[HSE06 + Boltzmann transport with a constant mean free path] Hg3La (P63/mmc, #194), r2SCAN structure (remark: the same calculation in r2SCAN missed its lab check; the mean Hall coefficient's sign depends on the scattering that is assumed): ordinary low-field Hall coefficient R_H for B ∥ a at 295 K (negative for electrons) = -0.969 ×10⁻¹⁰ m³/C, weak-field ordinary Hall constant at 295 K for a c-axis field (positive if hole-like) = 2.80 ×10⁻¹⁰ m³/C, direction-averaged ordinary low-field Hall coefficient R_H at 295 K (negative for electrons) = 0.287 ×10⁻¹⁰ m³/C
[harmonic transition-state theory on r²SCAN+rVV10//rev-vdW-DF2] the reaction Ta(NH)F2* → Ta(NH)F* + F* on N-terminated ε-TaN(10-11) (remark: the same calculation in rev-vdW-DF2 missed its lab check on barriers; an earlier saddle may be higher): log10 of the forward rate constant in s⁻¹ at 200 °C = 4.8, log10 of the forward rate constant in s⁻¹ at 300 °C = 6.2, log10 of the forward rate constant in s⁻¹ at 400 °C = 7.2, log10(k_rev/s⁻¹) at 300 °C, per site at unit coverages = 4.2
[PBE0-D3(BJ)//ωB97X-D3(BJ)] the gas-phase dissociative electron attachment e⁻ + ScCl → Sc + Cl⁻ (remark: not checked against measurements; a ground state's spin is unsure): thermochemical onset at 0 K = 1.12 eV
[r²SCAN-D4/SMD//B3LYP-D4] the aqueous cleavage of the Hf-O bond of Hf(OH)3-OTi(OH)3 (a cluster model of doped or mixed HfO2) by OH⁻, 3 further explicit waters, etchant at 1 mol/L, hydrolysis (remark: this method missed its lab check; includes the metal's uptake of water; the metal may hold too few waters; forms with a further bridge, which can be much lower, were left out): G(reactant complex) − G(separated reactants) at 25 °C = -91.8 kJ mol⁻¹, Gibbs energy of the activated complex for hafnium–oxygen bond rupture minus that of the isolated reactants at 25 °C = -27.7 kJ mol⁻¹, G(product complex) − G(separated reactants) at 25 °C = -55.4 kJ mol⁻¹
[RPBE//rev-vdW-DF2] *CH2CHCH2 + *O → *CH2CHCH + *OH on Ru(0001): transition-state energy relative to the separately adsorbed reactants = 1.48 eV
[LAK] oxygen vacancy in Mo(110)/a-Al2O3/Mo(110) stack, 3.3 Å from the electrode's outer plane at interface 2, in the amorphous Al2O3, at a site bonded to 3 Al, 8.9×10¹³ per cm² (remark: one site in one model; includes a wider rearrangement of the stack; not checked against measurements): formation energy at the Fermi energy of the electrode, using the O2 molecule as the chemical potential reference = 5.93 eV, reaction energy for O scavenging from this site by the electrode, interstitial incorporation in its interior (negative = exothermic) = 5.25 eV, E(O moved to nearer interface) − E(O at this site) = 2.10 eV
[ωB97M-V//r²SCAN+rVV10] MeOH adsorbed on Ge(100)-(2×1), with one Cl on each dimer atom, coverage 0.78 per nm², intact (remark: not checked against measurements): energy of adsorption, negative when adsorption is favorable = -0.44 eV
[ωB97M-V/SMD//B3LYP-D4] aqueous reaction HOOCCOOH + Zn(OH)(OIn(OH)2(H2O))(H2O)2 → Zn(OH)(OC(O)(C(O)(OH)))(H2O)2 + In(OH)3(H2O), undissociated molecules at 1 mol/L in pure water, no explicit solvent (remark: checked against only a few measurements): Gibbs free energy of reaction at 25 °C = -12.9 kJ mol⁻¹, reaction electronic energy = 3.9 kJ mol⁻¹
[RPBE//rev-vdW-DF2] the reaction SiH* → H* + Si* on Mo(111) (remark: not checked against measurements): reaction energy with each species adsorbed separately = -0.44 eV
[ωB97M-V//ωB97X-D3(BJ)] gas-phase cleavage of Mo(C4H6)(CO)4⁺ into Mo(C4H6)(CO)3 and CO with charge retention on CO, ligand: butadiene (remark: not checked against measurements; far from the other functionals): reaction energy for dissociation at 0 K = 8.31 eV
[ωB97X-D3(BJ)] gaseous MoBr3, name: molybdenum tribromide: vibrational zero-point energy = 0.069 eV
[ωB97M-V//ωB97X-D3(BJ)] gaseous InCl(NMe2)⁺, in loosely held pieces, cation of: chloro(dimethylamido)indium: spin multiplicity of the lowest electronic state = 1
[transition-state theory on ωB97M-V//r²SCAN+rVV10] a-Ta2O5 with a surface OH coverage of 4.7 per nm², reaction O-H* + MoO2Cl2 → O-MoO2Cl* + HCl, 1.27 nm² cell, gas at 10 Pa (remark: r2SCAN+rVV10 missed its lab check on sticking probabilities; a higher saddle may lie on the way; a lower path may exist; a proton moves first, over the path's highest saddle; one patch of a glass that a learned potential made; other bonds change too; the slab has a lower form; with estimated vibrations): base-10 logarithm of the reverse rate coefficient in s⁻¹ at 250 °C = 11.7, base-10 logarithm of the reactive sticking coefficient, 250 °C = 0.0
[r²SCAN+rVV10] hydrogenated silicon nitride glass (SiN:H, H atomic fraction 20%) represented by Si44N62H26, reaction Si-N + HF → Si-F + H-N of one molecule with one Si-N bond, at one 1.8 Å bond picked as typical, with the attacked Si bonded to 4 N, and the leaving N to 3 Si at angles of 113° and 140° to the bond (remark: the glass is a bond-switching model; the attacked bond doesn't fully break): ΔZPE of reaction (vs. free molecule + bare glass) = 0.14 eV
[rev-vdW-DF2//r²SCAN+rVV10] amorphous Si3N4, surface groups: 4.3 NH2/nm² + 4.3 NH/nm², reaction N-H* + HfCl4 → N-HfCl3* + HCl at a full inhibitor layer of hexafluoroacetylacetone (enol) (bound by Hhfac + NH2* → C5HO2F6* + NH3; 1.7 per nm²), 1.16 nm² cell (remark: not checked against measurements; its edge-sharing tetrahedra may be unusually reactive; one patch of a glass that a learned potential made; the slab has a lower form): ΔE‡ relative to the separated reactants = 1.07 eV, transition-state energy relative to the adsorbed state = 1.62 eV, shift of the transition-state energy by the inhibitor, inhibited less uninhibited surface, each at its best site = 2.14 eV, ΔE, separated reactants → adsorbed products = 0.80 eV, energy of the separated products relative to the separated reactants = 0.38 eV
[rev-vdW-DF2] Ni(cyclo[CCHCHCHCH]) adsorbed on Si-terminated NiSi2(111) (remark: some starts fell apart, so it may be short-lived): nearest surface Si distance from adsorbate Ni = 2.35 Å, shortest bond from adsorbate Ni to surface Ni = 2.40 Å, nearest surface Si distance from adsorbate C = 1.87 Å, longest intra-adsorbate Ni-C bond length = 2.12 Å, longest C–C bond in the adsorbed species = 1.44 Å
[ωB97M-V//ωB97X-D3(BJ)] fragmentation pathway [SiHI]⁺ → SiH + [I]⁺ (gas phase) (remark: not checked against measurements): reaction energy for dissociation at 0 K = 4.51 eV
[PBE0-D3(BJ)] gaseous WCl2(NMe2)4: total dipole moment = 6.36 D, HOMO energy level = -6.03 eV, theoretical H-L gap = 3.54 eV, ZPVE = 873.9 kJ mol⁻¹, S⦵(298 K) = 654 J/(mol K), harmonic vibrational frequency of the most intense IR band = 992 1/cm
[PBE0-D3(BJ)//ωB97X-D3(BJ)] the gas-phase dissociative electron attachment e⁻ + WOCl4(C2H4) → WCl4(C2H4) + O⁻ (remark: not checked against measurements; a ground state's spin is unsure): thermochemical onset at 0 K = 4.18 eV
[ωB97M-V//ωB97X-D3(BJ)] the gas-phase dissociative electron attachment e⁻ + IrCp(C2H4)(CO) → IrCp(CO)⁻ + C2H4 (remark: not checked against measurements): thermochemical onset at 0 K = 1.05 eV
[CCSD(T)//PBE0-D3(BJ)] gas-phase reaction SiF3(NH2) → SiF3 + NH2 (remark: not checked against measurements): bond dissociation energy at 298 K (as an enthalpy) = 497.8 kJ mol⁻¹
[rev-vdW-DF2] reaction CNH* → NH* + C* on Sc/Si-terminated ScSi(010) (axes c < a < b) (remark: the program warned about an electronic state): stretched C-N bond length in the TS geometry (bond breaking) = 2.35 Å, absolute value of the transition-state imaginary frequency, frozen slab = 283 1/cm, net atomic Bader charges summed over the adsorbate in the transition state = -2.72 e, E_ZPE(TS) − E_ZPE(IS) = -0.08 eV
[optB88-vdW//r²SCAN+rVV10] bare C54 TiSi2(001) surface, reaction HfCl4 → HfCl3* + Cl* at a full inhibitor layer of butylphosphonic acid (bound by BuPO3H2 → PC4H10O3* + H*; 3.8 per nm²), less one molecule per cell,, 1.57 nm² cell (remark: not checked against measurements; an unconfirmed saddle; other bonds change too; the slab has a lower form): ΔE‡ relative to the separated reactants = -1.58 eV, transition-state energy relative to the adsorbed state = 0.43 eV, shift of the transition-state energy by the inhibitor, inhibited less uninhibited surface, each at its best site = 1.64 eV
[DFT-r2SCAN] α-In2Se3-type Ga2Se3 monolayer, at +2% biaxial strain, in a form with sixfold metals and the middle anion centred (AbCaB), on the polar form's lattice (remark: not checked against measurements): total energy referenced to the polar state = 609.72 meV per 5-atom cell